Simulation summary

tetragonal ordered Ba0.9Sr0.1TiO3 in P4, tetragonal by PBE0 => a 8.821 angstrom, c-axis length 8.222 angstrom
cubic Ni2ZrSn in Fm-3m, cubic by HSEsol => a 6.198 angstrom; vs measured: a = 6.27 Å (MnCu2Al type (Heusler), X-ray powder diffraction)
Ni3Ti-type HfPd3 by B3LYP => a 5.704 angstrom, c-axis length 9.373 angstrom; vs measured: a = 5.606, c = 9.211 Å (TiNi3 type)
hexagonal Laves phase ScOs2 by r2SCANh => a 5.156 angstrom, c-axis length 8.558 angstrom; vs measured: a = 5.179, c = 8.484 Å (C14)